Calculated properties

- diamond cubic Si (Fd-3m), Pt on Si's site next to S on Si's site, charge +1, spin 1/2, about C1 symmetry, nucleus: Si with 4 Si at 2.35 to 2.36 Å, 5.94 Å from the atom with the most spin: DD-PBE0 on HSE06 geometries (remark: the isotropic part lacks core polarization) isotropic ²⁹Si hyperfine coupling a -26.3 MHz, axial ²⁹Si hyperfine coupling b (A∥ = a + 2b) -4.37 MHz
- beta-SiC, substitutional zinc impurity at the silicon site (Zn_Si), 3C polytype, charge -1, spin 1/2, about C3v symmetry, nucleus: Si with 4 C at 1.84 to 1.90 Å, 4.93 Å from the atom with the most spin, mean of 3 alike: DD-PBE0 on HSE06 geometries (remark: the isotropic part lacks core polarization) isotropic ²⁹Si hyperfine coupling a -3.06 MHz, axial ²⁹Si hyperfine coupling b (A∥ = a + 2b) -1.48 MHz